Computed values

Within PBEsol ΔSCF on r²SCAN+rVV10 geometries, a surface Y atom (bonded to 5 O, and to Cl of the adsorbate; 1.5 Å below the adsorbate-free surface's top heavy atom; one of 3 alike) beside reacted SiMe3Cl (split into C3H9Si (on O) and Cl (on Y)) on hydroxyl-terminated bixbyite Y2O3(111) with 3.1 bridging OH groups per square nanometer (areal coverage of 0.52 per square nanometer) (remark: its lab check passed, but had no case like this; its calibration, in a metal, may not carry over; other products may be lower; less sure for a transition metal in a compound) is found to have a core-level Y 3d5/2 binding energy (from the vacuum level of the adsorbate-free surface, calibrated to one measured line) of 160.29 eV.
Within rev-vdW-DF2, an ordered monolayer of the alcohol C4H10O (R-OH → RO* + H*, R = butyl, H* on a surface anion) on bare rutile TiO2(110) (5.23 molecules per nm², 2 per cell) (remark: this kind of calculation missed its lab check; sensitive to the slab's thickness; such tilts were far too large; not every molecule is bonded to the surface; protons moved, so the layer isn't quite the equation's product) is found to have a mean tilt of the tails from the surface normal of 12 degrees.
A Cl atom (bonded to 3 Pt of the surface) of the adsorbed product of the step SiH2Cl2 → SiH2Cl* + Cl* on clean Pt(111) (areal coverage of 0.94 per square nanometer) was studied in r²SCAN ΔSCF on r²SCAN+rVV10 geometries (remark: its lab check passed, but had no case like this; the program warned about the relaxation's electronic state; the product may have lower forms), where its core-level Cl 2p3/2 binding energy (from the Fermi level, calibrated to one measured line) equals 198.41 eV.
Within ωB97M-V//ωB97X-D3(BJ) (ωB97X-V for some structures), the addition reaction WOF4 + HF → W(OH)F5 in the gas phase (remark: not checked against measurements) is found to have an activation enthalpy at 298 K (from separated reactants, singlet path) of 59.0 kJ/mol.
Within r²SCAN+rVV10, Pca2₁ ZrO2 with Sr on 6.25% and W on 6.25% of the cation sites (zero pressure, single Zr28Sr2W2O64 SQS realization, uniform (no nucleation or domain walls) switching via Pbcm with through-plane O displacement past the cations) is found to have a volume per cation site (at the transition state) of 33.64 Å³ and a calculated band gap (at the transition state) of 2.91 eV.
Within ωB97M-V/C-PCM//B3LYP-D4, the aqueous cleavage of the Hf-O bond of Hf(OH)3-OZr(OH)3 (a cluster model of doped or mixed HfO2) by HF2⁻ (3 further explicit waters, etchant at 1 mol/L, a path on which the metal first binds the new group) (remark: this method missed its lab check; includes the metal's uptake of water; the metal may hold too few waters; forms with a further bridge, which can be much lower, were left out) is found to have a Gibbs energy of the first transition state relative to the separated reactants (Hf-F forms and H transfer, 25 °C) of -107.3 kJ/mol, a Gibbs energy of the first intermediate relative to the separated reactants (with the bond whole and a new group other than water on the metal, 25 °C) of -181.9 kJ/mol, a Gibbs energy of the second transition state relative to the separated reactants (Hf-F forms, 25 °C) of -159.7 kJ/mol, a Gibbs energy of the second intermediate relative to the separated reactants (with the bond whole and a new group other than water on the metal, 25 °C) of -226.6 kJ/mol and a Gibbs energy of the third transition state relative to the separated reactants (Hf-O breaks, 25 °C) of -176.0 kJ/mol.
Within PBEsol on r²SCAN geometries, Os incorporated on the Ta sublattice (Os_Ta) in tantalum nitride (space group P-62m) (most stable of the symmetry-inequivalent sites) (remark: not checked against measurements; may not be converged with the cell's size) is found to have a solution energy (against bulk Os and bulk Ta) of 4.05 eV.
Within r2SCAN, an O atom (bonded to 2 Ga and 2 Zn; 3.01 Å from the defect) at an O vacancy holding two H (charge +2; as one H on metal and a hydroxyl; the missing O was bonded to 4 Zn; nearest metals Zn at 1.8 Å, Zn at 1.9 Å, Zn at 2.1 Å, Zn at 2.4 Å and Zn at 3.4 Å) in amorphous GaZnO_x (Ga/Zn = 1/2) (remark: not checked against measurements; a learned potential made the glass; without the cell's charged background, about 0.2 eV higher per unit of positive charge; with the core hole its sign may differ) is found to have an initial-state O 1s binding-energy shift (relative to its element's mean in the defect-free film) of 0.07 eV and an initial-state O 1s binding-energy shift (relative to the same atom without the defect) of -0.13 eV.
The band of the Hf-N stretch of N bonded to two C and Hf (mixed with the rock of CH3 bonded to C; one mode per cell) at the reacting site before the step O-Hf(NEtMe)(OH)2* + H2O → O-Hf(OH)3* + HNEtMe (earlier: Hf(NEtMe)4 binds at O-H and loses NEtMe as HNEtMe, then H2O replaces the grafted group's NEtMe with OH, releasing HNEtMe (twice)) on hydroxylated (101) face of α-cristobalite SiO2 with 4.9 OH nm⁻² present as single silanols (1.6 nm² per periodic cell) was studied in r²SCAN+rVV10 (remark: less sure, as it couples to atoms that were held), where its share of the named motion in the band equals 31 %.
Within HISS, V_C close to the interface between nitrided SiO2 and the polar faces of 4H-SiC (6.4 Å into the 4H-SiC from interface 1, the Si face, (0001), of 4H-SiC against nitrided SiO2, at a site bonded to 4 Si) (remark: one site in one model; the same calculation in HSE06 missed its lab check) is found to have an effective correlation energy U (charge +1) of 0.09 eV, an effective correlation energy U (charge 0) of 1.28 eV and an effective correlation energy U (charge -1) of 0.15 eV.
An O atom (neighbours Ga at 1.92 Å (which has 4 O), Zn at 1.96 Å (4 O), Zn at 2.03 Å (3 O), Zn at 2.15 Å (5 O); 2.89 Å from the defect) at an O vacancy (charge 0; the missing O was bonded to 1 Ga and 2 Zn; nearest metals Ga at 1.5 Å, Zn at 1.7 Å, Zn at 2.2 Å, Zn at 3.1 Å and Zn at 3.2 Å) in amorphous In-Ga-Zn oxide (In:Ga:Zn = 1:1:4) was studied in HSE06 ΔSCF on r²SCAN geometries (remark: not checked against measurements; a learned potential made the glass), where its core-level O 1s binding-energy shift (relative to its element's mean in the defect-free film) equals 0.22 eV.
a Si vacancy with added H near the interface of SiO2 on Si0.75Ge0.25(001) strained to Si (3.5 Å from interface 1 on the Si0.75Ge0.25 side) was studied in HSE06 (remark: one site in one model; shallow levels aren't counted; a nearby site is lower; the defect moves or rebonds away from this site), where its stable charge with the Fermi level at the VBM of Si0.75Ge0.25 equals 0.00 e and its stable charge with the Fermi level at the CBM of Si0.75Ge0.25 equals -1 e.
Magnesium impurity atoms dissolved in zirconium carbide (space group Fm-3m) (chemical potentials bounded by the elemental phases or spontaneous vacancy formation, competing compounds not considered) was studied in RPBE on r²SCAN geometries (remark: the same calculation in r2SCAN missed its lab check; this route is in doubt), where its equilibrium activation energy of diffusion by Zr vacancies, from its most stable site (Zr-rich) equals 10.05 eV and its equilibrium activation energy of diffusion by Zr vacancies, from its most stable site (C-rich) equals 9.17 eV.
Si–N bond cleavage in SiF3-NHSiH3 (silicon nitride cluster model) via acid hydrolysis with aqueous H3O⁺ (microsolvated by 2 extra waters, 1 mol/L etchant, associative route) was studied in LC-ωPBE-D3(BJ)/SMD//B3LYP-D4 (remark: this method missed its lab check), where its Gibbs energy of the reactant complex relative to the separated reactants (25 °C) equals 33.8 kJ/mol, its Gibbs energy of the first transition state relative to the separated reactants (Si-O forms, 25 °C) equals 56.6 kJ/mol, its Gibbs energy of the first intermediate relative to the separated reactants (adduct, 25 °C) equals 49.9 kJ/mol, its Gibbs energy of the second transition state relative to the separated reactants (H transfer, 25 °C) equals 46.9 kJ/mol, its Gibbs energy of the second intermediate relative to the separated reactants (adduct, 25 °C) equals 2.9 kJ/mol and its Gibbs energy of the third transition state relative to the separated reactants (Si-O forms, 25 °C) equals 23.1 kJ/mol.
Within PBEsol ΔSCF on r²SCAN+rVV10 geometries, a surface Si atom (bonded to 3 N, and to Cl of the adsorbate; 0.3 Å below the adsorbate-free surface's top heavy atom; Si-N 1.61 to 1.75 Å, Si-adsorbate Cl 2.24 Å; one of 2 alike) beside intact adsorbed TaCl5 on bare β-Si3N4 (0001) surface (areal coverage of 0.67 per square nanometer) (remark: its lab check passed, but had no case like this; the surface is metastable, as it has a lower form; partly dissociated, with a bond stretched by over 18%) is found to have a core-level Si 2p3/2 binding energy (from the vacuum level of the adsorbate-free surface, calibrated to one measured line) of 106.89 eV and a core-level Si 2p3/2 binding-energy shift (relative to the substrate's own line) of 0.16 eV.
(001)-oriented polar orthorhombic Hf0.5Zr0.5O2 (space group Pca2_1) between short-circuited (110)-oriented tungsten electrodes (8 cation monolayers, chemically ordered alloy, epitaxially strained bcc W, ideal abrupt monodomain, nonpolar reference cubic fluorite, Ru substituted for the electrode metal in the plane next to the film at the top interface, P pointing toward the bottom, away from the top interface) was studied in LDA on r²SCAN+rVV10 geometries (remark: the same calculation in HSE06 missed its lab check), where its electron barrier (interface that the polarization points away from) equals 1.63 eV, its electron barrier (interface that the polarization points toward) equals 1.69 eV, its hole barrier (interface that the polarization points away from) equals 2.35 eV and its hole barrier (interface that the polarization points toward) equals 2.29 eV.